YAg3Zn8 (space group P3m1) by DFT (r2SCAN) => width of the energy range where the principal components of Re ε differ in sign 0.00 eV, interband ε2 averaged over 800–2500 nm 55
orthorhombic Ni2MgAs (space group Cmcm) by DFT (r2SCAN) => width of the energy range where the principal components of Re ε differ in sign 0.00 eV, interband ε2 averaged over 800–2500 nm 26
orthorhombic AgPt3B (space group Imm2) by DFT (r2SCAN) => width of the energy range where the principal components of Re ε differ in sign 0.00 eV, interband ε2 averaged over 800–2500 nm 32
orthorhombic Cu6HfY (space group Pmm2) by DFT (r2SCAN) => width of the energy range where the principal components of Re ε differ in sign 0.00 eV, interband ε2 averaged over 800–2500 nm 37
monoclinic In2Ag6Mg3 (space group C2/m) by DFT (r2SCAN) => width of the energy range where the principal components of Re ε differ in sign 0.00 eV, interband ε2 averaged over 800–2500 nm 37
orthorhombic ordered LaSe0.75S0.25 (space group Cmmm) by r²SCAN+rVV10 => width of the energy range where the principal components of Re ε differ in sign 0.00 eV, interband ε2 averaged over 800–2500 nm 15
Ba2Pt4AgZn3 (space group P-4m2) by DFT (r2SCAN) => width of the energy range where the principal components of Re ε differ in sign 0.00 eV, interband ε2 averaged over 800–2500 nm 34
hexagonal Al2Pt3Sr (space group P6/mmm) by DFT (r2SCAN) => width of the energy range where the principal components of Re ε differ in sign 0.00 eV, interband ε2 averaged over 800–2500 nm 38
LaAu6In2 (space group Immm) by DFT (r2SCAN) => width of the energy range where the principal components of Re ε differ in sign 0.00 eV, interband ε2 averaged over 800–2500 nm 49
tetragonal RuY2LaCa (space group P4/mmm) by DFT (r2SCAN) => width of the energy range where the principal components of Re ε differ in sign 0.00 eV, interband ε2 averaged over 800–2500 nm 33
rhombohedral NiCo (space group R-3m) by DFT (r2SCAN) => width of the energy range where the principal components of Re ε differ in sign 0.00 eV, interband ε2 averaged over 800–2500 nm 31
tetragonal Pd5Zr4Ca (space group P4/mmm) by DFT (r2SCAN) => width of the energy range where the principal components of Re ε differ in sign 0.00 eV, interband ε2 averaged over 800–2500 nm 44
orthorhombic WTaS4 (space group Cmm2) by r²SCAN+rVV10 => width of the energy range where the principal components of Re ε differ in sign 0.41 eV, interband ε2 averaged over 800–2500 nm 6.4
YAu3Al2 (space group Cmmm) by DFT (r2SCAN) => width of the energy range where the principal components of Re ε differ in sign 0.00 eV, interband ε2 averaged over 800–2500 nm 26
trigonal InSr3Li2 (space group P-3m1) by DFT (r2SCAN) => width of the energy range where the principal components of Re ε differ in sign 0.00 eV, interband ε2 averaged over 800–2500 nm 24
Fe5Co2 (space group I4/mmm) by DFT (r2SCAN) => width of the energy range where the principal components of Re ε differ in sign 0.00 eV, interband ε2 averaged over 800–2500 nm 24